Calculations on Hf2TaTiV4Ge4 in Amm2 with MACE-MPA-0 (machine-learned potential) yield a highest zone-centre vibration of the computed cell of 289.0 cm⁻¹ and an energy of mixing from HfTiV2Ge2 and HfTaV2Ge2 in the Cmcm structure of -2.307 meV/atom.
With mBEEF, we obtain for CaGaSiZn₂(100) surface in No. 119 (4.0 Å film) (remark: doubtful) a density of states within about 0.2 eV of the Fermi level of 0.389 states/eV per atom.
Calculations on YPtPdIn in P63mc with DFT-PBEsol yield a density of states within about 0.4 eV of the Fermi level of 0.533 states/eV per atom.
With DFT-r2SCAN, we obtain for IrMo(110) surface in No. 123 (9.7 Å film) a density of states within about 0.2 eV of the Fermi level of 0.881 states/eV per atom.